Q: What does harmonic transition-state theory on r2SCAN+rVV10//rev-vdW-DF2 give for the reaction Ru(PhEt)(chd)* → Ru(chd)* + PhEt* on Ru(10-15) precovered with 5.9 CO per nm² (1.69 nm² cell, PhEt: ethylbenzene, chd: 1,3-cyclohexadiene) (remark: the same calculation in rev-vdW-DF2 missed its lab check on clean surfaces' barriers; may be too fast, as any rise to the separated fragments isn't counted)?
A: The log10 γ (reaction probability per gas-phase collision with the surface, no blocking by the layer, 300 °C) is 0.0.

Task: estimate the one-shot HSE06 on r2SCAN+rVV10 orbitals and geometries result for a freestanding (101)-oriented ZrO2 thin film 8 cation layers thick, cut from the ferroelectric orthorhombic Pca2_1 phase (polar axis c, with 2 × (F⁻ added on the positive face and O replaced by F on the negative face) per 37 Å² cell) (remark: not checked against measurements; the bare film is only metastable).
Answer: ionization potential change ΔI compared with the bare slab (bulk valence band top to vacuum level, both faces averaged) 0.00 eV